* UMn4P2(1 0 0) (P42/mnm), 7.0 Å thick: GGA-PBEsol (remark: doubtful) net magnetic moment 0.45 μB/atom
* Ce2Si7(1 1 0) (Cmmm), 17.1 Å thick: r²SCAN surface energy 1.06 J/m2
* wurtz-stannite Cu2CdSiS4, Se_Cu defect, site fraction 1/8: GGA-PBEsol substitution energy 2.31 eV
* AmOCl (P4/nmm), (100) surface, 7.9 Å film: r²SCAN largest spin moment on one atom 6.027 μB
* Sb2S3 (P-1): HSE06+D3 computed band gap 2.61 eV; vs measured: Sb2S3 (Pnma): band gap 1.7 eV (0 K)
* GaAl4P4As (Cm), (010) surface, 7.8 Å film: LAK ionization energy 6.00 eV
* mitrofanovite Pt3Te4, Ti_Pt defect (next to 6 Te), site fraction 1/12: r²SCAN lattice constant a 3.994 Å, lattice constant c 38.06 Å, mean distance from the doped site to its 6 nearest neighbours 2.781 Å, change in volume per atom 2.215 %
* FePt4Ni3 (I4/mmm): EAM (force field) elastic constant C44 88.24 GPa, Poisson's ratio (Hill average) 0.381, longitudinal speed of sound in a polycrystal 4.151 km/s, transverse speed of sound in a polycrystal 1.818 km/s, elastic Debye temperature 262.2 K